Compound & Symmetry & System & Functional & Result \\
\hline
AgCsPo & P4/nmm & +3% biaxial strain in the (001) plane, other dimensions held & HSE06 & softest optical mode frequency at q = 0 (negative if unstable) 25.80 1/cm \\
In4Al2NSb5 & Pm & - & r2SCAN & softest optical mode frequency at q = 0 (negative if unstable) 32.44 1/cm \\
CoKCs$_{2}$H$_{6}$ & Fm-3m & - & PBEsol & softest optical mode frequency at q = 0 (negative if unstable) 71.43 1/cm \\
β-molybdenum diboride & - & at 5 GPa & PET-MAD-S 1.6 (machine-learned potential) & softest optical mode frequency at q = 0 (negative if unstable) 187.6 1/cm \\
In$_{6}$P$_{3}$AsSb$_{2}$ & P3m1 & -1.5% uniaxial strain along [1-100] & r2SCAN & softest optical mode frequency at q = 0 (negative if unstable) 25.86 1/cm \\
ordered Ga$_{0.625}$In$_{0.375}$Sb & P3m1 & - & MACE-MPA-0 (machine-learned potential) & softest optical mode frequency at q = 0 (negative if unstable) 20.32 1/cm \\
CsNS3 & R3m & on the lattice of FrNS3 & PET-MAD-S 1.6 (machine-learned potential) & softest optical mode frequency at q = 0 (negative if unstable) 57.79 1/cm \\
cubic Laves phase Ir$_{2}$La & - & on the lattice of NdIr2 & HSE06 & softest optical mode frequency at q = 0 (negative if unstable) 59.24 1/cm \\
TiTaNbRh & F-43m & - & PBEsol & softest optical mode frequency at q = 0 (negative if unstable) 169.4 1/cm; electron mean free path at room temperature 5.552 nm \\
PdAu2Zn2 & R-3m & -1% biaxial strain in the (0001) plane & MACE-MPA-0 (machine-learned potential) & softest optical mode frequency at q = 0 (negative if unstable) 84.25 1/cm \\
AlCo$_{4}$Nb & F-43m & +0.75% uniaxial strain along [001] & HSE06 & softest optical mode frequency at q = 0 (negative if unstable) -38.36 1/cm \\
SbGaO$_{2}$S & P4mm & - & MACE-MPA-0 (machine-learned potential) & softest optical mode frequency at q = 0 (negative if unstable) -47.91 1/cm \\
GaAuMg$_{2}$Se$_{4}$ & I-42m & - & PBEsol & softest optical mode frequency at q = 0 (negative if unstable) 17.72 1/cm \\
AsSeCl & P3m1 & - & r2SCAN+D3(BJ) & softest optical mode frequency at q = 0 (negative if unstable) 92.09 1/cm \\
AuMoZr$_{2}$ & Fm-3m & - & HSE12s & softest optical mode frequency at q = 0 (negative if unstable) 128.2 1/cm \\
Ga$_{4}$CdP$_{4}$S & R3m & - & PET-MAD-S 1.6 (machine-learned potential) & softest optical mode frequency at q = 0 (negative if unstable) 42.84 1/cm \\